Relaxed structures from a DFT study of the etch step CH3Cl(g) → CH3 (on 1 Ge) + Cl (on 1 Si) (CH3Cl breaking its C-Cl bond) on bare Si0.5Ge0.5(100), with buckled dimers (p(2×2))

They can include metastable forms, forms that only their symmetry keeps from distorting, and reference structures, such as a clean host or a free molecule. Many lattices were held, and may come from another functional. Learned potentials proposed many of the starting structures, and made any amorphous part.

A slab (1 C, 1 Cl, 28 Ge, 19 H and 28 Si atoms), relaxed in r2SCAN+rVV10 with the first 32 atoms held:
77
Lattice="11.0667 0 0 0 11.0667 0 0 0 25" pbc="T T F"
H 3.598 0.842 6.015
H 9.121 0.841 6.005
H 4.704 1.916 6.021
H 10.257 1.954 6.036
H 0.807 3.582 6.037
H 6.372 3.599 6.016
H 1.93 4.685 6.029
H 7.483 4.721 6.046
H 9.133 6.326 6.044
H 3.584 6.371 6
H 4.724 7.489 6.036
H 10.237 7.505 6.044
H 0.831 9.102 6.049
H 6.342 9.119 6.042
H 1.928 10.234 6.016
H 7.467 10.225 6.018
Ge 2.767 0 6.959
Ge 8.3 0 6.959
Si 0 2.767 6.959
Ge 5.533 2.767 6.959
Ge 2.767 5.533 6.959
Si 8.3 5.533 6.959
Si 0 8.3 6.959
Si 5.533 8.3 6.959
Si 1.383 1.383 8.343
Ge 6.917 1.383 8.343
Si 4.15 4.15 8.343
Ge 9.683 4.15 8.343
Si 1.383 6.917 8.343
Si 6.917 6.917 8.343
Ge 4.15 9.683 8.343
Ge 9.683 9.683 8.343
Si 2.71 2.83 9.671
Si 0.047 5.525 9.706
Ge 5.548 5.513 9.728
Ge 2.774 8.252 9.749
Si 8.241 8.319 9.687
Si 5.539 11.054 9.719
Ge 0.009 0.032 9.769
Ge 8.352 2.718 9.793
Ge 4.087 1.39 10.978
Ge 9.63 6.898 10.982
Si 6.945 4.127 11.07
Si 1.361 4.153 11.142
Si 1.41 9.672 11.058
Si 9.74 1.385 11.247
Ge 4.191 6.898 11.241
Ge 6.891 9.679 11.18
Ge 5.507 2.76 12.399
Si 8.258 5.537 12.37
Ge 11.037 8.314 12.392
Si 2.75 11.051 12.366
Si 0.047 2.782 12.577
Ge 2.743 5.491 12.647
Ge 8.338 11.058 12.649
Si 5.549 8.3 12.663
Si 1.509 1.378 13.848
Si 4.057 9.745 13.847
Ge 9.608 4.198 13.879
Si 7.051 6.889 13.882
Ge 6.982 1.531 14.022
Ge 4.136 3.992 14.026
Ge 1.44 7.085 14.023
Si 9.647 9.531 13.987
Si 4.857 0.711 14.641
Si 0.632 10.426 14.595
Si 10.378 6.304 14.676
Si 6.197 4.916 14.866
Ge 3.149 2.217 15.534
Ge 8.677 7.848 15.497
Ge 2.353 8.939 15.46
Ge 7.939 3.272 15.556
H 3.704 6.446 16.372
H 5.013 7.685 16.455
C 4.519 6.86 16.961
Cl 5.751 5.541 17.137
H 4.2 7.125 17.966

A slab (1 C, 1 Cl, 28 Ge, 19 H and 28 Si atoms), relaxed in r2SCAN+rVV10 with the first 32 atoms held:
77
Lattice="11.0667 0 0 0 11.0667 0 0 0 25" pbc="T T F"
H 3.598 0.842 6.015
H 9.121 0.841 6.005
H 4.704 1.916 6.021
H 10.257 1.954 6.036
H 0.807 3.582 6.037
H 6.372 3.599 6.016
H 1.93 4.685 6.029
H 7.483 4.721 6.046
H 9.133 6.326 6.044
H 3.584 6.371 6
H 4.724 7.489 6.036
H 10.237 7.505 6.044
H 0.831 9.102 6.049
H 6.342 9.119 6.042
H 1.928 10.234 6.016
H 7.467 10.225 6.018
Ge 2.767 0 6.959
Ge 8.3 0 6.959
Si 0 2.767 6.959
Ge 5.533 2.767 6.959
Ge 2.767 5.533 6.959
Si 8.3 5.533 6.959
Si 0 8.3 6.959
Si 5.533 8.3 6.959
Si 1.383 1.383 8.343
Ge 6.917 1.383 8.343
Si 4.15 4.15 8.343
Ge 9.683 4.15 8.343
Si 1.383 6.917 8.343
Si 6.917 6.917 8.343
Ge 4.15 9.683 8.343
Ge 9.683 9.683 8.343
Si 2.711 2.821 9.672
Si 0.045 5.532 9.708
Ge 5.55 5.513 9.732
Ge 2.776 8.253 9.743
Si 8.248 8.32 9.692
Si 5.538 11.053 9.716
Ge 0 0.042 9.766
Ge 8.347 2.723 9.791
Ge 4.112 1.405 10.988
Ge 9.632 6.902 11.003
Si 1.417 9.689 11.037
Si 1.354 4.146 11.13
Si 6.954 4.133 11.079
Si 9.728 1.393 11.249
Ge 4.187 6.903 11.238
Ge 6.892 9.685 11.173
Ge 5.505 2.787 12.415
Si 8.254 5.548 12.395
Ge 0.001 8.344 12.391
Si 2.755 11.054 12.35
Si 0.026 2.799 12.577
Ge 2.759 5.454 12.623
Ge 8.306 0.021 12.653
Si 5.574 8.286 12.651
Si 1.5 1.391 13.82
Si 4.126 9.774 13.812
Ge 9.569 4.174 13.924
Si 7.006 6.846 13.895
Ge 4.169 4.021 14.031
Ge 1.378 6.973 13.974
Si 9.596 9.529 13.967
Ge 6.976 1.571 14.057
Si 0.513 10.513 14.594
Si 4.847 0.76 14.651
Si 10.298 6.291 14.684
Si 6.062 5.05 15.11
Ge 2.293 8.929 15.129
Ge 3.124 2.254 15.512
Ge 8.623 7.861 15.477
Ge 7.867 3.333 15.614
Cl 5.427 5.798 16.971
C 2.615 8.679 17.047
H 3.379 7.911 17.178
H 1.69 8.367 17.532
H 2.96 9.619 17.482

A slab (1 C, 1 Cl, 28 Ge, 19 H and 28 Si atoms), relaxed in r2SCAN+rVV10 with the first 32 atoms held:
77
Lattice="11.0667 0 0 0 11.0667 0 0 0 25" pbc="T T F"
H 3.598 0.842 6.015
H 9.121 0.841 6.005
H 4.704 1.916 6.021
H 10.257 1.954 6.036
H 0.807 3.582 6.037
H 6.372 3.599 6.016
H 1.93 4.685 6.029
H 7.483 4.721 6.046
H 9.133 6.326 6.044
H 3.584 6.371 6
H 4.724 7.489 6.036
H 10.237 7.505 6.044
H 0.831 9.102 6.049
H 6.342 9.119 6.042
H 1.928 10.234 6.016
H 7.467 10.225 6.018
Ge 2.767 0 6.959
Ge 8.3 0 6.959
Si 0 2.767 6.959
Ge 5.533 2.767 6.959
Ge 2.767 5.533 6.959
Si 8.3 5.533 6.959
Si 0 8.3 6.959
Si 5.533 8.3 6.959
Si 1.383 1.383 8.343
Ge 6.917 1.383 8.343
Si 4.15 4.15 8.343
Ge 9.683 4.15 8.343
Si 1.383 6.917 8.343
Si 6.917 6.917 8.343
Ge 4.15 9.683 8.343
Ge 9.683 9.683 8.343
Si 2.707 2.828 9.672
Si 0.042 5.519 9.702
Ge 5.546 5.516 9.727
Ge 2.773 8.255 9.745
Si 8.242 8.322 9.687
Si 5.541 11.062 9.723
Ge 0.009 0.032 9.771
Ge 8.352 2.718 9.794
Ge 4.081 1.393 10.987
Ge 9.637 6.901 10.976
Si 1.347 4.14 11.139
Si 6.947 4.133 11.07
Si 1.408 9.669 11.058
Ge 4.19 6.903 11.235
Ge 6.901 9.694 11.182
Si 9.739 1.386 11.253
Ge 5.519 2.769 12.41
Si 8.259 5.543 12.37
Ge 11.027 8.312 12.382
Si 2.745 11.05 12.368
Si 0.046 2.764 12.599
Ge 2.714 5.503 12.617
Si 5.544 8.326 12.645
Ge 8.359 11.06 12.674
Si 4.054 9.743 13.85
Si 1.51 1.333 13.859
Ge 9.605 4.212 13.888
Si 7.041 6.936 13.872
Ge 6.972 1.532 14.042
Ge 4.066 4.014 14.036
Ge 1.451 7.097 14.009
Si 9.704 9.522 13.975
Si 4.838 0.713 14.647
Si 6.17 4.913 14.644
Si 10.391 6.323 14.669
Si 0.644 10.428 14.82
Ge 3.126 2.219 15.53
Ge 7.841 3.373 15.525
Ge 8.69 7.865 15.497
Ge 2.443 8.846 15.511
H 10.356 1.989 16.307
H 9.083 0.724 16.503
C 9.949 1.209 16.946
Cl 0.173 11.007 17.094
H 9.749 1.568 17.951

A slab (1 C, 1 Cl, 28 Ge, 19 H and 28 Si atoms), relaxed in r2SCAN+rVV10 with the first 32 atoms held:
77
Lattice="11.0667 0 0 0 11.0667 0 0 0 25" pbc="T T F"
H 3.598 0.842 6.015
H 9.121 0.841 6.005
H 4.704 1.916 6.021
H 10.257 1.954 6.036
H 0.807 3.582 6.037
H 6.372 3.599 6.016
H 1.93 4.685 6.029
H 7.483 4.721 6.046
H 9.133 6.326 6.044
H 3.584 6.371 6
H 4.724 7.489 6.036
H 10.237 7.505 6.044
H 0.831 9.102 6.049
H 6.342 9.119 6.042
H 1.928 10.234 6.016
H 7.467 10.225 6.018
Ge 2.767 0 6.959
Ge 8.3 0 6.959
Si 0 2.767 6.959
Ge 5.533 2.767 6.959
Ge 2.767 5.533 6.959
Si 8.3 5.533 6.959
Si 0 8.3 6.959
Si 5.533 8.3 6.959
Si 1.383 1.383 8.343
Ge 6.917 1.383 8.343
Si 4.15 4.15 8.343
Ge 9.683 4.15 8.343
Si 1.383 6.917 8.343
Si 6.917 6.917 8.343
Ge 4.15 9.683 8.343
Ge 9.683 9.683 8.343
Si 2.712 2.829 9.672
Si 0.048 5.525 9.705
Ge 5.546 5.514 9.728
Ge 2.774 8.254 9.748
Si 8.24 8.321 9.687
Si 5.538 11.055 9.72
Ge 0.01 0.03 9.769
Ge 8.352 2.718 9.792
Ge 4.085 1.388 10.983
Ge 9.627 6.896 10.979
Si 6.942 4.124 11.069
Si 1.365 4.154 11.14
Si 1.408 9.669 11.061
Si 9.742 1.386 11.246
Ge 4.19 6.901 11.24
Ge 6.891 9.681 11.181
Ge 5.508 2.758 12.403
Si 8.256 5.534 12.367
Ge 11.031 8.31 12.392
Si 2.749 11.045 12.371
Si 0.053 2.781 12.573
Ge 2.746 5.493 12.648
Ge 8.34 11.062 12.649
Si 5.549 8.302 12.664
Si 1.512 1.38 13.851
Ge 9.623 4.209 13.869
Si 7.054 6.891 13.879
Si 4.066 9.753 13.853
Ge 6.999 1.543 14.029
Ge 4.14 3.995 14.029
Ge 1.449 7.093 14.025
Si 9.651 9.536 13.984
Si 4.871 0.722 14.641
Si 0.637 10.428 14.597
Si 10.386 6.317 14.67
Si 6.205 4.917 14.865
Ge 3.154 2.218 15.535
Ge 8.68 7.855 15.496
Ge 2.358 8.941 15.465
Ge 7.962 3.288 15.555
H 3.674 6.412 16.445
H 4.987 7.649 16.363
C 4.525 6.859 16.953
Cl 5.771 5.553 17.135
H 4.273 7.193 17.957

A slab (1 C, 1 Cl, 28 Ge, 19 H and 28 Si atoms), relaxed in r2SCAN+rVV10 with the first 32 atoms held:
77
Lattice="11.0667 0 0 0 11.0667 0 0 0 25" pbc="T T F"
H 3.598 0.842 6.015
H 9.121 0.841 6.005
H 4.704 1.916 6.021
H 10.257 1.954 6.036
H 0.807 3.582 6.037
H 6.372 3.599 6.016
H 1.93 4.685 6.029
H 7.483 4.721 6.046
H 9.133 6.326 6.044
H 3.584 6.371 6
H 4.724 7.489 6.036
H 10.237 7.505 6.044
H 0.831 9.102 6.049
H 6.342 9.119 6.042
H 1.928 10.234 6.016
H 7.467 10.225 6.018
Ge 2.767 0 6.959
Ge 8.3 0 6.959
Si 0 2.767 6.959
Ge 5.533 2.767 6.959
Ge 2.767 5.533 6.959
Si 8.3 5.533 6.959
Si 0 8.3 6.959
Si 5.533 8.3 6.959
Si 1.383 1.383 8.343
Ge 6.917 1.383 8.343
Si 4.15 4.15 8.343
Ge 9.683 4.15 8.343
Si 1.383 6.917 8.343
Si 6.917 6.917 8.343
Ge 4.15 9.683 8.343
Ge 9.683 9.683 8.343
Si 2.709 2.829 9.673
Si 0.045 5.52 9.701
Ge 5.546 5.516 9.727
Ge 2.772 8.254 9.745
Si 8.241 8.321 9.689
Si 5.54 11.062 9.723
Ge 0.008 0.031 9.768
Ge 8.351 2.716 9.792
Ge 4.088 1.4 10.99
Ge 9.642 6.901 10.974
Si 1.351 4.145 11.14
Si 6.95 4.134 11.065
Si 1.411 9.672 11.055
Si 9.736 1.382 11.249
Ge 4.187 6.902 11.235
Ge 6.893 9.688 11.184
Ge 5.527 2.775 12.416
Si 8.268 5.538 12.362
Ge 11.029 8.316 12.381
Si 2.752 11.051 12.363
Si 0.046 2.765 12.584
Ge 2.718 5.506 12.63
Si 5.534 8.318 12.652
Ge 8.346 11.059 12.668
Si 1.503 1.334 13.835
Ge 9.608 4.196 13.879
Si 7.022 6.895 13.859
Si 4.045 9.746 13.86
Ge 6.978 1.528 14.047
Ge 1.446 7.106 14.016
Si 9.681 9.515 13.962
Ge 4.065 4.009 14.054
Si 4.84 0.714 14.651
Si 6.191 4.859 14.664
Si 10.391 6.306 14.654
Si 0.604 10.451 14.795
Ge 3.109 2.206 15.523
Ge 7.896 3.325 15.549
Ge 8.674 7.829 15.459
Ge 2.408 8.876 15.521
Cl 11.044 0.321 16.964
H 9.881 9.416 17.575
H 0.578 9.329 17.946
C 10.742 9.935 17.992
H 10.551 10.313 18.993

A slab (1 C, 1 Cl, 28 Ge, 21 H and 28 Si atoms), relaxed in r2SCAN+rVV10 with the first 32 atoms held:
79
Lattice="11.0667 0 0 0 11.0667 0 0 0 25" pbc="T T F"
H 3.598 0.842 6.015
H 9.121 0.841 6.006
H 4.704 1.916 6.02
H 10.257 1.954 6.036
H 0.807 3.582 6.037
H 6.372 3.599 6.016
H 1.93 4.685 6.029
H 7.483 4.721 6.046
H 9.133 6.326 6.044
H 3.584 6.371 6
H 4.724 7.488 6.036
H 10.237 7.505 6.044
H 0.831 9.102 6.049
H 6.342 9.119 6.042
H 1.928 10.234 6.016
H 7.467 10.225 6.018
Ge 2.767 0 6.959
Ge 8.3 0 6.959
Si 0 2.767 6.959
Ge 5.533 2.767 6.959
Ge 2.767 5.533 6.959
Si 8.3 5.533 6.959
Si 0 8.3 6.959
Si 5.533 8.3 6.959
Si 1.383 1.383 8.343
Ge 6.917 1.383 8.343
Si 4.15 4.15 8.343
Ge 9.683 4.15 8.343
Si 1.383 6.917 8.343
Si 6.917 6.917 8.343
Ge 4.15 9.683 8.343
Ge 9.683 9.683 8.343
Si 2.718 2.815 9.676
Si 0.047 5.518 9.703
Ge 5.538 5.525 9.731
Ge 2.766 8.264 9.746
Si 8.25 8.308 9.691
Si 5.544 11.053 9.718
Ge 0.002 0.039 9.769
Ge 8.345 2.727 9.793
Ge 4.104 1.385 10.994
Ge 9.654 6.898 10.992
Si 1.356 4.137 11.134
Si 6.944 4.146 11.063
Si 1.408 9.685 11.057
Ge 4.172 6.912 11.245
Ge 6.896 9.679 11.174
Si 9.725 1.394 11.253
Si 2.729 0.013 12.367
Ge 5.503 2.796 12.385
Si 8.241 5.566 12.365
Ge 11.016 8.348 12.376
Si 0.059 2.759 12.59
Ge 2.732 5.471 12.632
Si 5.55 8.311 12.658
Ge 8.353 11.035 12.655
Si 4.059 9.761 13.84
Si 1.494 1.332 13.873
Ge 9.63 4.229 13.856
Si 7.034 6.903 13.887
Ge 6.881 1.45 13.978
Ge 4.148 4.012 14.016
Ge 1.346 7.016 13.964
Si 9.719 9.549 13.978
Si 4.736 0.75 14.694
Si 10.277 6.353 14.717
Si 6.003 5.131 15.067
Si 0.444 10.641 15.05
Ge 7.735 3.403 15.179
Ge 2.221 8.957 15.183
Ge 3.078 2.298 15.525
Ge 8.622 7.932 15.479
H 0.135 11.028 16.461
H 8.144 3.063 16.622
Cl 5.548 5.688 17.025
H 3.498 7.754 17.041
C 2.724 8.521 17.03
H 3.095 9.425 17.517
H 1.842 8.162 17.564

A slab (1 C, 1 Cl, 28 Ge, 19 H and 28 Si atoms), relaxed in r2SCAN+rVV10 with the first 32 atoms held:
77
Lattice="11.0667 0 0 0 11.0667 0 0 0 25" pbc="T T F"
H 3.598 0.842 6.015
H 9.121 0.841 6.006
H 4.704 1.916 6.02
H 10.257 1.954 6.036
H 0.807 3.582 6.037
H 6.372 3.599 6.016
H 1.93 4.685 6.029
H 7.483 4.721 6.046
H 9.133 6.326 6.044
H 3.584 6.371 6
H 4.724 7.488 6.036
H 10.237 7.505 6.044
H 0.831 9.102 6.049
H 6.342 9.119 6.042
H 1.928 10.234 6.016
H 7.467 10.225 6.018
Ge 2.767 0 6.959
Ge 8.3 0 6.959
Si 0 2.767 6.959
Ge 5.533 2.767 6.959
Ge 2.767 5.533 6.959
Si 8.3 5.533 6.959
Si 0 8.3 6.959
Si 5.533 8.3 6.959
Si 1.383 1.383 8.343
Ge 6.917 1.383 8.343
Si 4.15 4.15 8.343
Ge 9.683 4.15 8.343
Si 1.383 6.917 8.343
Si 6.917 6.917 8.343
Ge 4.15 9.683 8.343
Ge 9.683 9.683 8.343
Si 2.711 2.819 9.672
Si 0.047 5.529 9.708
Ge 5.55 5.513 9.732
Ge 2.775 8.253 9.743
Si 8.248 8.317 9.692
Si 5.538 11.052 9.716
Ge -0.001 0.041 9.765
Ge 8.347 2.722 9.792
Ge 4.111 1.404 10.989
Ge 9.634 6.902 11.002
Si 1.417 9.69 11.037
Si 1.354 4.143 11.131
Si 6.956 4.134 11.079
Si 9.727 1.39 11.25
Ge 4.184 6.9 11.239
Ge 6.892 9.681 11.171
Ge 5.507 2.786 12.412
Si 8.256 5.551 12.395
Ge 0.001 8.345 12.388
Si 2.751 11.055 12.354
Si 0.025 2.795 12.579
Ge 2.759 5.448 12.625
Si 5.573 8.283 12.65
Ge 8.306 0.015 12.651
Si 1.501 1.393 13.83
Si 4.12 9.765 13.81
Ge 9.563 4.162 13.926
Si 7.009 6.847 13.898
Ge 4.174 4.018 14.033
Ge 1.367 6.964 13.965
Si 9.602 9.528 13.965
Ge 6.967 1.557 14.052
Si 0.519 10.51 14.598
Si 4.838 0.75 14.651
Si 10.287 6.28 14.683
Si 6.069 5.045 15.111
Ge 2.292 8.912 15.126
Ge 3.128 2.254 15.517
Ge 8.626 7.862 15.479
Ge 7.861 3.316 15.611
Cl 5.447 5.778 16.982
C 2.641 8.652 17.038
H 3.431 7.908 17.151
H 1.733 8.304 17.531
H 2.96 9.599 17.478
